Computed values

Crystal	Case	Functional	Remark	Distance from the projectile to its nearest atom (at 0.5 fs) [Å]	Distance from the projectile to its nearest atom (at 2.9 fs) [Å]	Distance from the projectile to its nearest atom (at 5.3 fs) [Å]	Distance from the projectile to its nearest atom (at 7.8 fs) [Å]	Distance from the projectile to its nearest atom (at 10.6 fs) [Å]	Distance from the projectile to its nearest atom (at 11.1 fs) [Å]
bare W(100)	one impact of a neutral 15 eV He atom, incident along the normal, on a line that passes 0.81 Å from W at the top and 1.67 Å from W 1.5 Å below the top, slab at 0 K, depths below the host's highest atom, negative above it	r2SCAN molecular dynamics	one trajectory, not a mean	3.52	2.89	2.27	1.68	1.23	1.21